Computed values

Ni7Ga3 (C2/m), (100) surface by DFT (r2SCAN) → surface energy per unit area 1.85 J/m2
RbNbN2 (Pbca), (021) face by DFT (r2SCAN) (remark: may be polar) → surface energy per unit area 1.43 J/m2
kesterite Cu2BeSnS4, (110) face by DFT (r2SCAN) (remark: may be polar) → surface energy per unit area 0.61 J/m2
La3Ni4Al7 (C2/m), (10-1) face, no spin by r2SCAN+rVV10 → surface energy per unit area 1.29 J/m2
Tm2MgTiO6 (P2_1/c), (10-1) face by DFT (r2SCAN) → surface energy per unit area 1.64 J/m2
La2Pd2Pb (P4/mbm), (221) face by DFT (r2SCAN) → surface energy per unit area 0.98 J/m2
CuCdInSe3 (I-42d), (106) face by r2SCAN+rVV10 → surface energy per unit area 0.57 J/m2
Ti6GaSi (P-6m2), (10-10) face by DFT (r2SCAN) → surface energy per unit area 2.07 J/m2
Nd2CuTe4 (P2_1), (001) face by DFT (r2SCAN) (remark: perhaps lowered by a distortion) → surface energy per unit area 0.56 J/m2
Ca2Ni16Ga (R3m), (01-11) face by DFT (r2SCAN) → surface energy per unit area 1.90 J/m2
Ca2Pd5P2 (P4/mmm), (113) face by DFT (r2SCAN) → surface energy per unit area 1.13 J/m2
Sc4S (R-3m), (01-18) face by r2SCAN+rVV10 → surface energy per unit area 1.20 J/m2
Mg2SeS (P-4m2), (112) face by DFT (r2SCAN) → surface energy per unit area 0.59 J/m2
Sc3HfSi8 (Pmm2), (013) face by DFT (r2SCAN) → surface energy per unit area 1.39 J/m2
Ta3Ni4 (I4/mmm), (110) surface, no spin by DFT (r2SCAN) → surface energy per unit area 2.45 J/m2
mercury pyroantimonate (Hg2Sb2O7) (Fd-3m), (111) face by r2SCAN+rVV10 (remark: may be polar) → surface energy per unit area 1.64 J/m2